First-principles data

tetragonal TiWMoAl₅ [P4/mmm, #123] was studied in PET-OMat-S (machine-learned potential) (remark: without LO-TO splitting), where its ω_max(Γ) equals 348 cm-1.